DFT results

DFT-PBEsol run on CaHg (space group Cmmm), biaxially strained by +1% in the (110) plane finished: DOS within ~0.4 eV of EF = 0.606 states/eV per atom
DFT-PBEsol run on HfCoNiSi2 (space group C2/m), Au dopant on a Co site, sublattice concentration 1/6 finished: DOS within ~0.4 eV of EF = 0.600 states/eV per atom, spin polarisation near the Fermi level = -1.87 %, maximum spin magnetic moment on a single atom = 0.340 Bohr magnetons
DFT-PBE run on rock-salt yttrium antimonide (space group Fm-3m), La dopant on an Y site, sublattice concentration 1/16 finished: DOS within ~0.4 eV of EF = 0.159 states/eV per atom
DFT (LDA) run on HfZr4CN4 (space group C2/m), neutral vacant Zr site (next to 6 N), 30-atom supercell finished: DOS within ~0.4 eV of EF = 0.244 states/eV per atom
DFT (r2SCAN) run on ZrScAg3Hg3 (space group Pm) finished: DOS within ~0.4 eV of EF = 0.570 states/eV per atom, mixing energy relative to ZrScHg6 and ZrScAg6 in the P-6m2 structure = -42.80 meV/atom
DFT-PBEsol run on Au2In3Sn (space group R3m), As dopant on a Sn site, sublattice concentration 1/4 finished: DOS within ~0.4 eV of EF = 0.350 states/eV per atom
rSCAN run on TiMoSe4 (space group P-6m2), neutral Mo vacancy, 24-atom cell finished: DOS within ~0.4 eV of EF = 0.533 states/eV per atom
DFT (LDA) run on TiN (titanium nitride) (space group P63/mmc), neutral vacant N site, 48-atom supercell finished: DOS within ~0.4 eV of EF = 0.384 states/eV per atom
DFT-PBE run on NbWCN (space group Pmm2), Hf substituting for W, under -4.5% of biaxial strain in the (010) plane (on the ordered crystal's own axes), 1 in 8 finished: DOS within ~0.4 eV of EF = 0.198 states/eV per atom
DFT-PBEsol run on CrW3C2N2 (space group Fmm2), ε_biaxial = -2.4%, strain plane (001) in the ordered-cell basis finished: DOS within ~0.4 eV of EF = 0.356 states/eV per atom
r²SCAN+rVV10 run on SnPtSe4 (space group P2/m) finished: DOS within ~0.4 eV of EF = 0.091 states/eV per atom
DFT-PBEsol run on Hf3SSe2Te3, atomically thin sheet (remark: doubtful) finished: DOS within ~0.4 eV of EF = 0.186 states/eV per atom